formula, space group, case, functional, remark, result, measured
Fe2Ni7, P-31m, "(0001) surface, 18.1 Å film", optB88-vdW, -, mean density of states in a window of roughly ±0.2 eV centred on E_F 1.042 states/eV per atom; spin polarization near the Fermi level -69.32 %; maximum local spin moment 2.621 μB, -
In5Zn2Zr2Hf2, Pm, -, DFT-HSE06, -, theoretical electronic band gap 0.00 eV, -
Ru3V2Ge2(11-20), R3m, 6.2 Å film, DFT-HSE06, -, work function φ 4.52 eV, -
Ni7Rh3, C2/m, -, DFT-PBEsol, -, theoretical electronic band gap 0.00 eV, -
PtPdTe2Se2, Pc, "neutral Te-on-Se antisite (next to 1 Pd, 2 Pt and 1 Te), 24-atom cell, from the pure elements", DFT-HSE06, doubtful: it includes the strain energy of another functional's geometry, defect formation enthalpy ΔH_f -0.14 eV, -
RbNa2Bi, Fm-3m, "(110) surface, 14.1 Å film", HISS, -, ionization energy 3.23 eV, -
Co2IrSc4(0001), R-3m, 14.2 Å film, DFT-HSE06, -, mean density of states in a window of roughly ±0.2 eV centred on E_F 0.539 states/eV per atom, -
La8Ge5As, I-4, "neutral La vacancy (site 1 of 2), 28-atom cell, from the pure elements", DFT-PBEsol, -, defect formation enthalpy ΔH_f 2.81 eV, -
double perovskite strontium aluminum niobate, -, "Se at the Al position, 1 in 4", DFT-HSE06, doubtful: it includes the strain energy of another functional's geometry, energy of substitution 10.82 eV, -
Bi2La3Te(11-20), P-3m1, 6.9 Å film, r2SCAN+rVV10, -, theoretical electronic band gap 0.00 eV, -
chalcopyrite zinc germanium arsenide, -, -, DFT-PBEsol, -, E_f -0.13 eV atom⁻¹, "formation enthalpy -73.2 kJ/mol, or -0.19 eV/atom"
Ni5PtCoFe, P4/mmm, "neutral Ni-site vacancy (next to 4 Fe and 8 Ni), 32-atom cell", N12, -, mean density of states in a window of roughly ±0.4 eV centred on E_F 1.192 states/eV per atom; spin polarization near the Fermi level -52.00 %; net spin magnetisation per cell 29.66 μB; maximum local spin moment 2.753 μB, -